Task: estimate the harmonic transition-state theory on r2SCAN+rVV10//rev-vdW-DF2 result for the reaction H2O* → OH* + H* on Rh(211) precovered with 1.7 (Cp) per nm² (1.78 nm² cell) (remark: the same calculation in rev-vdW-DF2 missed its lab check on clean surfaces' barriers; the search may have missed a lower arrangement of the layer; the slab's lower magnetic state isn't used).
Answer: log10 of the forward rate constant in s⁻¹ (200 °C) 6.0, log10 of the forward rate constant in s⁻¹ (300 °C) 7.1, log10 of the forward rate constant in s⁻¹ (400 °C) 7.9 and log10 of the backward rate constant in s⁻¹ (300 °C, per site at unit coverages) 1.7